First-principles data

MACE-MPA-0 (machine-learned potential) run on rhombohedral intermetallic Mo2CrMn3 (R-3m), nickel-for-chromium substitution (Ni_Cr), 1 out of 4 finished: substitution energy E_sub = -0.09 eV
DFT-HSE06 run on Cu5Sb, (010) film, about 8 Å thick, with Bi for the outermost Sb finished: calculated band gap Eg = 0.00 eV
DFT-PBEsol run on orthorhombic intermetallic Ca2Pd2Cu (Immm), (100) surface, film thickness 6.4 Å finished: E_vac − EF = 3.49 eV
r²SCAN+SOC run on HfNbN2 (P-6m2), neutral Nb-on-Hf antisite (site 1 of 2), 48-atom cell, from the pure elements (remark: doubtful: it includes the strain energy of another functional's geometry) finished: defect formation enthalpy ΔHf = 0.96 eV
PET-OMat-S (machine-learned potential) run on SrLaCo (Cmcm) (remark: without LO-TO splitting) finished: ω_max(Γ) = 247 cm-1
PET-OMAD-S (machine-learned potential) run on orthorhombic RbAuS2 (rubidium gold sulfide) (Cmcm), (100) surface, film thickness 11.4 Å finished: specific surface energy = 0.16 J/m2
DFT-PBEsol run on tetragonal LaZnNiGe2 (lanthanum zinc nickel germanide) (I-4m2), indium-for-zinc substitution (In_Zn), 1 out of 5 finished: substitution energy E_sub = 0.83 eV
DFT-PBEsol run on orthorhombic BaHOCl (Pnma), (010) surface, film thickness 7.1 Å finished: conduction band minimum below the vacuum level = 1.09 eV
DFT-HSE06 run on Ba2Sr3Pd (Immm), (100) surface, 8.8 Å film finished: N(E) within ~0.2 eV of EF = 0.720 states/eV per atom
DFT-PBEsol run on tetragonal ZrTi2AgN (zirconium titanium silver nitride) (P4/mmm) finished: bulk modulus B0 = 172 GPa
HSE03 run on tetragonal BaMnP (barium manganese phosphide) (P4/nmm), (100) surface, film thickness 7.5 Å (remark: doubtful) finished: E_vac − EF = 2.83 eV
DFT-HSE06 run on MoSi2-type Ti2Pd (I4/mmm), gallium-for-palladium substitution (Ga_Pd), 1 out of 9 finished: substitution energy E_sub = 0.52 eV
GFN1-xTB (tight binding) run on hexagonal Nb3S4 (niobium sulfide) (P63/m), zinc-for-niobium substitution (Zn_Nb), 1 out of 12 finished: N(E) within ~0.4 eV of EF = 0.954 states/eV per atom
DFT (LDA) run on monoclinic AlGaIn6N6As2 (Cm) (remark: doubtful: it includes the strain energy of another functional's geometry) finished: mixing enthalpy with respect to Pm AlIn3N3As and Pm GaIn3N3As = -0.305 meV atom⁻¹
DFT-PBEsol run on orthorhombic Sr2InGa3S8 (strontium indium gallium sulfide) (P222) finished: absorption edge at α = 10 μm⁻¹ = 3.272 eV, reflectivity R(λ = 589 nm) = 21.44 %, RI at 589 nm = 2.725, extinction coefficient at 589 nm = 0.000, RI at 193 nm = 2.189, extinction coefficient at 193 nm = 2.251
DFT-HSE06 run on Be2Y2SiO7 (P-421m), (100) surface, 7.3 Å film finished: specific surface energy = 1.29 J/m2